## pristine (0001) facet of α-phase Al2O3, surface Al atom (bonded to 3 O, and to N of the adsorbate; 0.4 Å above the adsorbate-free surface's top heavy atom) beside intact adsorbed SiH2(NEt2)2, coverage 0.73 per nm²
r²SCAN ΔSCF on r²SCAN+rVV10 geometries results
remark: its lab check passed, but had no case like this; partly dissociated, with a bond stretched by over 18%; its calibration, in a metal, may not carry over
binding energy E_b of the aluminum 2p3/2 level with respect to the vacuum level of the surface without adsorbates (calibrated to one measured line): 78.34 eV

## bilayer of WSSe (S-W-Se from the bottom) on WSSe (Se-W-S from the bottom) sliding from AbA BaB to AbA CbC stacking, sites lettered from the bottom, anions in capitals
LDA results
remark: not checked against measurements; the LDA lacks long-range dispersion
E_b per unit area between layers stacked AbA BaB: 12.62 meV Å⁻²

## C54-TiSi2, Va_{Ti}-Au_{Ti}, in the lowest form on its migration path
PBEsol results
remark: a rival form or path lies close; not checked against measurements
lowest principal elastic dipole moment (positive sign: defect expands the lattice): -5.7 eV
second-largest principal component of the elastic dipole tensor (positive if the defect expands the lattice): -0.4 eV
P_1 (elastic dipole principal values ordered P_1 ≥ P_2 ≥ P_3, positive for dilatation of the crystal): 3.6 eV

## AlF3 adsorbed on Rh(211)
rev-vdW-DF2 results
remark: this method missed its lab check on binding energies
Gibbs adsorption energy within the harmonic approximation at 200 °C and 10 Pa: -0.51 eV
Gibbs adsorption energy within the harmonic approximation at 300 °C and 10 Pa: -0.27 eV
Gibbs adsorption energy within the harmonic approximation at 400 °C and 10 Pa: -0.04 eV

## F–H bond cleavage in adsorbed HF, leaving F* and H*, on CoAl(110) with mixed Al/Co termination
optB88-vdW//rev-vdW-DF2 results
remark: not checked against measurements
reaction energy relative to isolated adsorbed species, without coadsorbate interactions: -1.38 eV

## the reaction SiF2* → SiF* + F* on Si-terminated tetragonal WSi2(112)
harmonic transition-state theory on rev-vdW-DF2 results
remark: this method missed its lab check on barriers; the surface itself rearranges
200 °C forward rate constant, log10(k/s⁻¹): 5.0
300 °C forward rate constant, log10(k/s⁻¹): 6.3
400 °C forward rate constant, log10(k/s⁻¹): 7.2
base-10 logarithm of the per-site reverse rate constant in s⁻¹ at 300 °C and unit coverages: 5.2
base-10 logarithm of the reactive sticking coefficient at 300 °C: 0.0

## oxygen vacancy in amorphous mixed Ga–Zn oxide, metal ratio Ga:Zn = 5:1, 174-atom sample no. 8, Fermi level at the conduction band minimum, against ½O2
HISS results
remark: a learned potential made the glass; not checked against measurements
E_form,min + E_mig (long-range), charge +2: 6.22 eV

## hydrogen–vacancy complex (one H in V_O) in low-density amorphous InGaZnO4 with ρ = 5.53 g/cm³, Fermi level at the conduction band minimum, against ½O2 and ½H2
HISS results
remark: a learned potential made the glass; not checked against measurements
formation energy standard deviation among defect sites, charge +1: 0.42 eV